{"formula": "Ti3Ir2In3", "sg": "P-62m", "xc": "r2SCAN meta-GGA", "remark": "metallic, and in good metals electrons carry most of the heat", "B/G ratio": 2.01, "P-wave velocity V_P [km s⁻¹]": 4.93, "transverse wave speed c_T [km s⁻¹]": 2.69, "average speed of sound [km s⁻¹]": 3.00, "Debye temperature [K]": 343, "κ_ph,min [W/m·K]": 0.85}
{"formula": "CaAgTi(PO4)3", "sg": "R3c", "xc": "r2SCAN meta-GGA", "B/G ratio": 2.45, "P-wave velocity V_P [km s⁻¹]": 7.17, "transverse wave speed c_T [km s⁻¹]": 3.68, "average speed of sound [km s⁻¹]": 4.13, "Debye temperature [K]": 520, "κ_ph,min [W/m·K]": 1.4}
{"formula": "AgMgScF6", "sg": "P-31c", "xc": "r2SCAN meta-GGA", "B/G ratio": 3.12, "P-wave velocity V_P [km s⁻¹]": 4.39, "transverse wave speed c_T [km s⁻¹]": 2.08, "average speed of sound [km s⁻¹]": 2.34, "Debye temperature [K]": 289, "κ_ph,min [W/m·K]": 0.82}
{"formula": "Sc5Co2Al4", "sg": "Pbam", "xc": "r2SCAN meta-GGA", "remark": "metallic, and in good metals electrons carry most of the heat", "B/G ratio": 1.47, "P-wave velocity V_P [km s⁻¹]": 6.69, "transverse wave speed c_T [km s⁻¹]": 3.99, "average speed of sound [km s⁻¹]": 4.42, "Debye temperature [K]": 505, "κ_ph,min [W/m·K]": 1.2}
{"formula": "V3Se4", "sg": "C2/m", "xc": "r2SCAN meta-GGA", "B/G ratio": 1.38, "P-wave velocity V_P [km s⁻¹]": 4.96, "transverse wave speed c_T [km s⁻¹]": 3.01, "average speed of sound [km s⁻¹]": 3.33, "Debye temperature [K]": 369, "κ_ph,min [W/m·K]": 0.85}
{"formula": "BiCrGeO6", "sg": "P42nm", "xc": "r2SCAN+U", "B/G ratio": 1.98, "P-wave velocity V_P [km s⁻¹]": 6.87, "transverse wave speed c_T [km s⁻¹]": 3.77, "average speed of sound [km s⁻¹]": 4.20, "Debye temperature [K]": 564, "κ_ph,min [W/m·K]": 1.6}
{"formula": "Sr3CaMn2O5S2", "sg": "I-4m2", "xc": "r2SCAN meta-GGA", "B/G ratio": 2.77, "P-wave velocity V_P [km s⁻¹]": 5.68, "transverse wave speed c_T [km s⁻¹]": 2.80, "average speed of sound [km s⁻¹]": 3.15, "Debye temperature [K]": 368, "κ_ph,min [W/m·K]": 0.97}
{"formula": "LaMg4Zn8", "sg": "I4/mmm", "xc": "r2SCAN meta-GGA", "remark": "metallic, and in good metals electrons carry most of the heat", "B/G ratio": 1.40, "P-wave velocity V_P [km s⁻¹]": 4.93, "transverse wave speed c_T [km s⁻¹]": 2.98, "average speed of sound [km s⁻¹]": 3.30, "Debye temperature [K]": 378, "κ_ph,min [W/m·K]": 0.90}
{"formula": "FeRhGe", "sg": "P4/nmm", "xc": "r2SCAN meta-GGA", "remark": "metallic, and in good metals electrons carry most of the heat", "B/G ratio": 2.97, "P-wave velocity V_P [km s⁻¹]": 5.38, "transverse wave speed c_T [km s⁻¹]": 2.59, "average speed of sound [km s⁻¹]": 2.91, "Debye temperature [K]": 363, "κ_ph,min [W/m·K]": 1.0}
{"formula": "La3Cu4Ge4", "sg": "Immm", "xc": "r2SCAN meta-GGA", "remark": "metallic, and in good metals electrons carry most of the heat", "B/G ratio": 1.70, "P-wave velocity V_P [km s⁻¹]": 4.75, "transverse wave speed c_T [km s⁻¹]": 2.73, "average speed of sound [km s⁻¹]": 3.03, "Debye temperature [K]": 331, "κ_ph,min [W/m·K]": 0.77}
{"formula": "SrCaZnAs2", "sg": "Cmc21", "xc": "r2SCAN+rVV10", "B/G ratio": 1.53, "P-wave velocity V_P [km s⁻¹]": 4.55, "transverse wave speed c_T [km s⁻¹]": 2.69, "average speed of sound [km s⁻¹]": 2.98, "Debye temperature [K]": 305, "κ_ph,min [W/m·K]": 0.65}
{"formula": "MgAl4", "sg": "Immm", "xc": "r2SCAN meta-GGA", "remark": "metallic, and in good metals electrons carry most of the heat", "B/G ratio": 2.18, "P-wave velocity V_P [km s⁻¹]": 6.82, "transverse wave speed c_T [km s⁻¹]": 3.64, "average speed of sound [km s⁻¹]": 4.07, "Debye temperature [K]": 470, "κ_ph,min [W/m·K]": 1.2}
{"formula": "La2MnFe2", "sg": "C2/m", "xc": "r2SCAN meta-GGA", "remark": "metallic, and in good metals electrons carry most of the heat", "B/G ratio": 2.28, "P-wave velocity V_P [km s⁻¹]": 3.46, "transverse wave speed c_T [km s⁻¹]": 1.82, "average speed of sound [km s⁻¹]": 2.04, "Debye temperature [K]": 215, "κ_ph,min [W/m·K]": 0.50}
{"formula": "RbKZn2Sb2", "sg": "P-3m1", "xc": "r2SCAN+rVV10", "B/G ratio": 1.39, "P-wave velocity V_P [km s⁻¹]": 3.67, "transverse wave speed c_T [km s⁻¹]": 2.22, "average speed of sound [km s⁻¹]": 2.46, "Debye temperature [K]": 231, "κ_ph,min [W/m·K]": 0.45}
{"formula": "Sr2Pt4Ga3Al", "sg": "P-4m2", "xc": "r2SCAN meta-GGA", "remark": "metallic, and in good metals electrons carry most of the heat", "B/G ratio": 6.39, "P-wave velocity V_P [km s⁻¹]": 3.37, "transverse wave speed c_T [km s⁻¹]": 1.21, "average speed of sound [km s⁻¹]": 1.38, "Debye temperature [K]": 152, "κ_ph,min [W/m·K]": 0.44}
{"formula": "La3Al4Si6", "sg": "P-3m1", "xc": "r2SCAN meta-GGA", "remark": "metallic, and in good metals electrons carry most of the heat", "B/G ratio": 1.83, "P-wave velocity V_P [km s⁻¹]": 5.77, "transverse wave speed c_T [km s⁻¹]": 3.25, "average speed of sound [km s⁻¹]": 3.61, "Debye temperature [K]": 385, "κ_ph,min [W/m·K]": 0.88}